{"formula": "V4MnFe2", "sg": "P4/mmm", "xc": "DFT (r2SCAN)", "bulk modulus B0 [GPa]": 101}
{"formula": "Cr(OH)Cl2", "sg": "#70", "xc": "r2SCAN+U", "enthalpy of formation [eV atom⁻¹]": -1.46}
{"formula": "NaMn6N9", "sg": "#189", "xc": "DFT (r2SCAN)", "computed VBM–CBM gap [eV]": 0.00}
{"formula": "Ca2MgS3", "sg": "#12", "case": "(131) facet", "xc": "DFT (r2SCAN)", "specific surface energy [J m⁻²]": 0.48}
{"formula": "Sb2Po2Te", "sg": "#166", "xc": "r2SCAN+D4", "enthalpy of formation [eV atom⁻¹]": -0.08}
{"formula": "Mo7B2", "sg": "#47", "xc": "DFT (r2SCAN)", "enthalpy of formation [eV atom⁻¹]": -0.01}
{"formula": "Ta3O", "sg": "#167", "case": "(11-20) facet", "xc": "DFT (r2SCAN)", "workfunction [eV]": 4.34}
{"formula": "ZnCo3Fe7GeO16", "sg": "#8", "xc": "r2SCAN+U", "largest local moment [μB]": 3.96, "μ_0M_s [T]": 0.90, "E(lowest non-FM order) − E(FM) [meV per magnetic atom]": -126}
{"formula": "NaSr5Ni5O15", "sg": "#5", "xc": "r2SCAN+U", "enthalpy of formation [eV atom⁻¹]": -1.85}
{"formula": "LuMoO3", "sg": "Cmcm", "xc": "DFT (r2SCAN)", "mean atomic volume [Å^3/atom]": 12.5}
{"formula": "Co4Mn4Si7PN16", "sg": "#81", "xc": "DFT (r2SCAN)", "largest local moment [μB]": 3.80, "μ_0M_s [T]": 0.32, "magnitude of the spin polarisation P at the Fermi energy [%]": 100, "E(lowest non-FM order) − E(FM) [meV per magnetic atom]": -216}
{"formula": "ScGeO2(BO3)", "sg": "#9", "xc": "DFT (r2SCAN)", "theoretical density [g cm⁻³]": 4.32, "E_compound − E_competing phases [meV per atom]": 126, "cohesive energy per atom [eV atom⁻¹]": 6.14}